Calculated properties

Compound  Space group  Case  Theory  Remark  Result
Al diffusion along the coincidence interface of Cu(111) with two sheets of 2H-MoS2  -  19:12 lattice match, 6.6° rotation, strains of -0.2% and -0.2% in MoS2  rev-vdW-DF2  the same calculation in r2SCAN missed its lab check; an idealized interface  ΔE for moving the solute from its most stable bulk Cu site to the segregation site (negative = downhill) 0.08 eV
siloxane-terminated α-quartz SiO2(0001), bare  -  etch step (*O)2SiF2 + HF(g) + NH3(g) → (*O)SiF3 + *OH + NH3(g) (HF breaking the Si-O back bond, with NH3 as the proton's relay; once the site has reacted with 2 HF), computational cell spanning 1.44 nm² in the surface plane  HSE06-D3(BJ)//r²SCAN+rVV10 with a CCSD(T) cluster correction  not checked against measurements; a better way to the gas may need less  desorption energy of the gas-phase product 0.69 eV
slab of hexagonal wurtzite Al0.67Sc0.33N(0001) in contact on both sides with the (0001) surface of short-circuited ruthenium electrodes  -  8 cation planes thick, ordered alloy with zigzag chains of the rarer cation, hcp Ru strained to fit the film, abrupt single-domain model, with 1/3 N removed for each outermost cation at its top interface, polarized toward the top interface  PBEsol on r²SCAN+rVV10 geometries  not checked against measurements  change in the top electron barrier on going from the stoichiometric to the off-stoichiometric interface -0.85 eV
amorphous In-Ga-Zn oxide (In:Ga:Zn = 2:3:1)  -  Ga atom (bonded to 5 O; to 4 O without the defect; 2.47 Å from the defect) at interstitial H (charge -1; as a hydroxyl; nearest metals Ga at 2.5 Å, In at 2.7 Å, Ga at 2.9 Å, In at 2.9 Å and Ga at 3.1 Å)  DFT-r2SCAN  such values missed their lab check; a learned potential made the glass; metals trap two of the electrons, and in HSE06 such forms are almost never as stable as charge +1  nuclear quadrupole coupling constant C_Q of ⁷¹Ga 27.8 MHz; electric-field-gradient (EFG) asymmetry η 0.74
rutile SnO2  P42/mnm  Ga on Sn's site next to Sb on Sn's site, charge +1, spin 1/2, about Cs symmetry, nucleus: Sn with 6 O at 2.00 to 2.18 Å, 2.18 Å from the atom with the most spin  PBEsol on HSE06 geometries  the isotropic part lacks core polarization  ¹¹⁹Sn isotropic hyperfine parameter 130 MHz; anisotropic ¹¹⁹Sn hyperfine coupling constant b (A∥ = a + 2b) 3.04 MHz
zircon-type hafnium(IV) silicate  -  H_{i}–B_{Si}, charge +1, spin 1/2, about C1 symmetry, nucleus: O with 1 B at 1.41 Å and 2 Hf at 2.17 to 2.28 Å, 2.44 Å from the atom with the most spin  r²SCAN on HSE06 geometries  in a test radical the isotropic part was over 25% off the all-electron value  ¹⁷O A_iso -13.3 MHz; ¹⁷O dipolar hyperfine coupling T (A∥ = a_iso + 2T) -17.7 MHz
tungstenite (tungsten(IV) sulfide)  P6_3/mmc  point defect H_{i}, total spin moment of 1 μB in the 0 charge state and 0 μB in the -1 charge state  DD-r²SCAN  from an extrapolated curve; such barriers missed their lab check, and real ones can be far lower  classical electron trapping barrier from configuration-coordinate potential energy curves, defect charge 0 before capture 0.11 eV
cristobalite-like GeSe2  I-42d  interstitial Fe  r²SCAN+rVV10 with HSE06 band edges  a lower state may be missing; less sure for a partly filled d or f shell  E(+/2+) - E_VBM 0.69 eV; E_CBM - E(+/2+) 1.69 eV; E(-/+) - E_VBM 1.80 eV; E_CBM - E(-/+) 0.58 eV
amorphous 1:3:2 indium-gallium-zinc oxide  -  Ga atom (neighbours O at 1.91, 1.91, 1.99, 2.06 and 2.12 Å; H at 1.88 Å; nearest metal Zn at 2.86 Å; 1.88 Å from the defect) at interstitial H (charge -1; as H on metal; nearest metals In at 1.9 Å, Ga at 1.9 Å, Zn at 2.0 Å, Ga at 3.1 Å and Ga at 3.3 Å)  r²SCAN ΔSCF  not checked against measurements; a learned potential made the glass; usually not the lowest form at this charge; without the cell's charged background, about 0.2 eV higher per unit of positive charge  core-electron binding energy shift ΔCEBE of Ga 2p from the Ga mean in the defect-free film -0.27 eV
*CH3CH2I → *CH2CH2I + *H on CH2CHCHCH2*-precovered Mo(110), 1.8 CH2CHCHCH2* nm⁻²  -  1.12 nm² of surface per periodic cell  harmonic transition-state theory on r²SCAN+rVV10//rev-vdW-DF2  the same calculation in rev-vdW-DF2 missed its lab check on clean surfaces' barriers; an adsorbed state may be short-lived; the layer has a lower arrangement that the search missed; the saddle is mainly another motion than the bond's breaking; further bonds break past the saddle  log10(k_rev/s⁻¹) at 300 °C, per site at unit coverages 6.1
wurtzite BeO  P63mc  Cd on Be's site  DFT-r2SCAN  -  Bader charge on Cd for defect charge state q = 0 1.23 e; Bader charge on Cd for defect charge state q = -1 0.72 e; Bader charge on Cd for defect charge state q = -2 0.14 e
zirconium(IV) carbide (ZrC)  Fm-3m  rhodium diffusion by exchange with a vacancy, C-site substitutional–vacancy pair, vacancy also on the C site  DFT-r2SCAN  not checked against measurements; activation energies built on it missed their lab check  activation energy for migration in three dimensions 2.76 eV; peak energy of the highest impurity–vacancy exchange step, measured from the most strongly bound impurity–vacancy pair 0.90 eV